Calculated properties

Q: What does DFT (r2SCAN) give for cubic VAlSr$_{2}$O$_{6}$ (space group Fm$\bar{3}$m)?
A: The heat of formation is -3.12 eV/atom.

Q: What does DFT (r2SCAN) give for monoclinic ordered BeSnAs$_{0.5}$P$_{1.5}$ (space group C2)?
A: The heat of formation is -0.28 eV/atom.

Task: estimate the rev-vdW-DF2 result for orthorhombic AuCs$_{3}$Br (space group Ama2).
Answer: heat of formation -0.84 eV/atom

Task: estimate the DFT (r2SCAN) result for monoclinic ordered KSn$_{0.5}$Si$_{1.5}$As$_{3}$ (space group C2/c).
Answer: heat of formation -0.34 eV/atom

Q: What does r²SCAN+U give for monoclinic Cr$_{16}$O$_{23}$ (space group P2)?
A: The heat of formation is -2.29 eV/atom.

Q: What does DFT (PBEsol) give for tetragonal Mo$_{3}$V$_{2}$H (space group I$\bar{4}$m2)?
A: The heat of formation is -0.13 eV/atom.

Q: What does DFT (r2SCAN) give for CaLa(O2)2F (space group Cmcm)?
A: The heat of formation is -2.60 eV/atom.

Q: What does DFT (r2SCAN) give for tetragonal ordered K$_{0.25}$Na$_{0.75}$N$_{3}$ (space group P422)?
A: The heat of formation is -0.12 eV/atom.